Simulation summary

Within the Bethe-Salpeter equation (on r²SCAN's bands, from G0W0's gap), LiAlO2 in I-42d (gap: G0W0) is found to have a theoretical E_opt (lowest bright exciton, QP gap from G0W0) of 7.91 eV.